Formula	Space group	System	Method	Remark	Result	experiment
InAl3As4	P-43m	Pb on In's site, an ordered alloy	r²SCAN	-	number of unpaired electrons (q = +1) 0.0; number of unpaired electrons (q = 0) 1; number of unpaired electrons (q = -1) 0.0; μ_Pb in the PAW sphere at defect charge state q = 0 0.10 Bohr magnetons	-
diamond cubic Si	-	Pt_Si–Cᵢ center, μ_tot(q = +1) = 1 μB, μ_tot(q = 0) = 0 μB, q = 0 in a metastable atomic configuration	HISS	the same atoms are lower as another defect	mass-weighted atomic displacement between the relaxed +1 and 0 charge states 1.13 amu^½ Å; maximum ionic displacement between the +1 and 0 charge states 0.07 Å	-
Mo	Im3̄m	brittle cleavage along a (100) sheet of S solutes occupying Mo lattice sites, Γ_S = 2.52 nm⁻² (1 per 4 primitive 2D cells), cell charge q = 0, cleaved between atomic planes spaced by 1.58 Å	r²SCAN	not checked against measurements; r2SCAN probably overstates the clean faces' magnetism	Griffith work of fracture after relaxation (both fracture surfaces together) 5.57 J/m^2	-
CdTe	F-43m	in compression along [111], other stresses relaxed	r²SCAN	-	ΔV/V0 at a compressive strain of 12% -5.4 %; ΔV/V0 at a compressive strain of 14% -6.4 %; ΔV/V0 at a compressive strain of 16% -7.6 %; ΔV/V0 at a compressive strain of 18% -8.8 %; ΔV/V0 at a compressive strain of 20% -10.0 %; ΔV/V0 at a compressive strain of 22% -11.4 %	-
α-cristobalite SiO₂(101) surface with 4.9 single silanol groups per nm²	-	band of the antisymmetric C-H stretch of CH3 bonded to O (2 modes per cell) at the reacting site after the step O-HfCl3* + MeOH → O-HfCl2(OMe)* + HCl (earlier: HfCl4 binds at O-H and loses Cl as HCl), slab model with a cell area of 1.6 nm²	r2SCAN+rVV10	such values missed their lab check in r2SCAN+rVV10; the product may have lower forms	intensity-weighted ⟨ν̃_harm⟩ 3086 1/cm; Morse-estimated fundamental ν01 2958 1/cm; harmonic frequency with H replaced by D 2290 1/cm	-
HfO₂ in the orthorhombic Pbcn structure with 6.25% Sn substitution on the cation sublattice	-	in-plane cell vectors of the polar phase's (111) plane scaled by +2% biaxial strain, own orientation of lowest energy, one special quasi-random Hf₃₀Sn₂O₆₄ cell	GGA-PBEsol	not checked against measurements	smallest pseudocubic lattice constant 4.991 Å; middle pseudocubic lattice parameter 5.175 Å; largest pseudocubic lattice parameter 5.543 Å	-
1st TS for Si-O cleavage with OH⁻(aq) as the etching species and the Si(OH)₂F-OSiH₃ cluster standing in for SiO₂	-	6 further explicit waters, etchant at 1 mol/L, associative path; at this point: Si-O forms	B3LYP-D4/C-PCM	-	length of the Si–O bond to the leaving group 1.657 Å; imaginary frequency (absolute value) 112 1/cm; silicon–oxygen separation along the forming bond 2.201 Å; bond angle between the attacking and departing groups 81 deg	-
amorphous gallium-zinc oxide (1:1 Ga:Zn)	-	Zn atom (neighbours O at 1.88, 1.93 and 1.99 Å; H at 1.65 Å; nearest metal Ga at 2.88 Å; 1.65 Å from the defect) at an O vacancy holding one H (charge +1; as H on metal; the missing O was bonded to 1 Ga and 2 Zn; nearest metals Zn at 2.0 Å, Ga at 2.1 Å, Zn at 2.3 Å, Ga at 2.9 Å and Ga at 3.2 Å)	LAK on r2SCAN geometries	such values missed their lab check; a learned potential made the glass	QCC C_Q for Zn-67 15.9 MHz; quadrupolar asymmetry parameter ηQ 0.64	-
the aqueous cleavage of the Ge-Ge bond of Ge(OGeH3)(GeH3)2-GeH3 (a cluster model of germanium under its native oxide) by HF	-	3 further explicit waters, etchant at 1 mol/L, direct path with no adduct	r2SCAN-D4/SMD//B3LYP-D4	this method missed its lab check	complexation free energy at 25 °C (reactant complex minus separated reactants) 16.4 kJ mol⁻¹; G_rel of TS1 (Ge-F formation, Ge-Ge scission, H transfer, T = 25 °C, isolated reactants as zero) 135.5 kJ mol⁻¹; G(intermediate) − G(separated reactants) at 25 °C (bond broken, new group on the center) 118.9 kJ mol⁻¹; relative Gibbs energy of the post-reaction complex (25 °C, separated reactants as zero) 14.0 kJ mol⁻¹	-
SiHCl2 adsorbed on Si-terminated tetragonal WSi2(112) precovered with 12.9 O per nm²	-	1.24 nm² cell	rev-vdW-DF2	the surface itself rearranges; may include a further rebuilding of the surface	shortest Si_ads–Si_surf distance 2.38 Å; shortest interfacial Cl–Si bond, adsorbate Cl to surface Si 2.44 Å; longest Cl-Si bond length in the adsorbate 2.19 Å; internal Si-H bond length of the adsorbate 1.49 Å	-
7.2 O per nm² adsorbed on fully Cl-capped Ge(111) (one Cl on every topmost Ge)	-	reaction 1/2 O2(g) → O(surface), in-plane supercell area: 1.25 nm2	r2SCAN+rVV10	this method missed its lab check on metals; a rebuilt layer, which a real surface needn't reach	mean ΔE_rxn from zero up to this coverage -2.27 eV; mean ΔE_rxn from 2.4 nm⁻² up to this coverage -2.41 eV	-
hydroxylated α-Al2O3(0001), with 15.3 bridging OH per nm²	-	N atom (in a molecule with no bond to the surface; bonded to 2 H and C; accepting an H bond from O, donating an H bond to O) of intact adsorbed BuNH2, coverage 0.73 per nm²	r2SCAN+rVV10	-	shortest N-H bond distance 1.01 Å; longest N–H bond length 1.02 Å; length of the N–C bond 1.47 Å; d(H···A) of the H-bond accepted from O 1.90 Å; H···O distance as donor D in D–H···O 2.27 Å; height above the topmost non-hydrogen atom of the adsorbate-free surface 2.6 Å	-
MgO	Fm3̄m	Ga_Mg–Sc_Mg center, most favourable atomic arrangement for each defect charge	HSE	not checked against measurements	change in defect formation energy at -1.5% volumetric strain under hydrostatic deformation, charge state 0 237 meV; change in defect formation energy at +1.5% volumetric strain under hydrostatic deformation, charge state 0 -233 meV; formation energy shift for q = 0 under -2% in-plane biaxial strain on (001), energetically preferred orientation 453 meV; formation energy shift for q = 0 under +2% in-plane biaxial strain on (001), energetically preferred orientation -416 meV; strain-induced shift in formation energy for the lowest-energy defect orientation, uniaxial stress along [110], -1% strain, q = 0 52 meV; strain-induced shift in formation energy for the lowest-energy defect orientation, uniaxial stress along [110], +1% strain, q = 0 -144 meV	-
vapor-phase conversion of IrCl(CO)₂ into IrHClI(CO)₂ via HI oxidative addition	-	-	PBE0-D3(BJ)//ωB97X-D3(BJ)	the same calculation in ωB97M-V missed its lab check on transition metals' reaction enthalpies	heat of reaction ΔH at 298 K -126.3 kJ mol⁻¹	-
pristine copper (111) substrate	-	surface Cu atom (bonded to 9 Cu, and to S of the adsorbate; 0.1 Å above the adsorbate-free surface's top heavy atom) beside intact adsorbed HexSH, adsorption density 0.67 nm⁻²	r2SCAN ΔSCF on r2SCAN+rVV10 geometries	its lab check passed, but had no case like this	Cu 2p3/2 core-level binding energy (CLBE, Fermi-level reference, aligned to one measured peak) 932.83 eV; Cu 2p3/2 binding energy shift relative to the substrate peak 0.02 eV; initial-state term of ΔEB(Cu 2p3/2) relative to the substrate line 0.08 eV; final-state contribution to the Cu 2p3/2 core-level shift relative to the substrate peak -0.06 eV	-
polar orthorhombic (Pca21) Hf₀.₅Zr₀.₅O₂ with N on 3.12% of the anion sites and F on 3.12% of the anion sites	-	at zero stress, single quasirandom Hf₁₆Zr₁₆O₆₀N₂F₂ supercell without domain walls, tensor axes: 1 long axis, 3 along P (P = 0 in fluorite)	GGA-PBEsol	not checked against measurements	C44 84 GPa; C55 86 GPa; C66 122 GPa	-
Al₃Nb	I4/mmm	phosphorus hopping between interstitial positions, fast-diffusion direction, which lies in the (001) plane, PH₃/H₂ atmosphere at 1 bar per gas, dilute-limit model excluding compound formation	r2SCAN+rVV10 + harmonic transition-state theory on rescaled r2SCAN geometries and vibrations	not checked against measurements	log₁₀[Φ/(atoms m⁻¹ s⁻¹)] at 100 °C -39.6; log₁₀[Φ/(atoms m⁻¹ s⁻¹)] at 400 °C -11.6; log₁₀[Φ/(atoms m⁻¹ s⁻¹)] at 800 °C 1.6	-
ZrSiO4	I41/amd	La on Zr's site, charge 0, spin 1/2, about C1 symmetry, nucleus: La with 8 O at 2.32 to 2.48 Å, part of the defect, 4.87 Å from the atom with the most spin	DD-PBE0 on HSE06 geometries	the defect's images may have set the spin's place	spin density integrated over the atom's Voronoi cell 0.004 electrons	-
Co(iPr-amd)2 adsorbed on Si-terminated CoSi2(111) precovered with 2.0 N(CH3)2 per nm²	-	1.49 nm² cell, iPr-amd: N,N'-diisopropylacetamidinate	RPBE//rev-vdW-DF2	the same calculation in rev-vdW-DF2 missed its lab check on clean surfaces; may be bound too weakly, as this method favours another spin	adsorption energy (negative values indicate binding) 0.85 eV	-
the aqueous cleavage of the Ge-H bond of GeH2(GeH3)-H (a cluster model of germanium) by F⁻ with NH4⁺	-	3 further explicit waters, etchant at 1 mol/L, its parts already together, direct path with no adduct	ωB97M-V/SMD//B3LYP-D4	this method missed its lab check; ωB97M-V's barriers for Ge and SiGe are far above those from measured etch rates	Gibbs energy of activation at 25 °C taken as the largest increase from the reactants or any preceding minimum 146.5 kJ mol⁻¹; log10 k (Eyring, per bond, k in s⁻¹, 25 °C, 1 M preassociated etchant) -12.9	-
a single Au adatom on W(100)	-	-	transition-state theory on r2SCAN+rVV10	this method missed its lab check on barriers; the slab's magnetism may be an artefact	hop frequency per pathway in the easiest direction at 25 °C 33000 s⁻¹; hop frequency per pathway in the easiest direction at 100 °C 1.1e+06 s⁻¹; hop frequency per pathway in the easiest direction at 250 °C 6e+07 s⁻¹; hop frequency per pathway in the easiest direction at 400 °C 5.6e+08 s⁻¹	-
hexagonal BN	-	O_N, net spin moment: 0 μB for charge +1, 1 μB for charge 0	r²SCAN	this method missed its lab check	(+1/0) donor level above the valence band 4.16 eV; (+1/0) donor level below the conduction band 0.63 eV	BN (h-BN, P63/mmc): defect level below the conduction band = 0.6 eV (for O, donor, O on N site)
interstitial molecular N₂ in amorphous In-Ga-Zn-O with In:Ga:Zn of 3:1:2	-	averaged over void-adjacent sites	r²SCAN	a learned potential made the glass; not checked against measurements; a lower hop is often missed; one hop doesn't show how mobile it is	lowest barrier for an elementary N₂ migration step at charge 0 1.68 eV	-
Si2H6 adsorbed on bare GaN(10-10)	-	coverage 1.01 per nm², intact	ωB97M-V//r2SCAN+rVV10	not checked against measurements; at best metastable, as a reacted form is lower in r2SCAN+rVV10	E_ads (negative for stable adsorption) -0.79 eV	-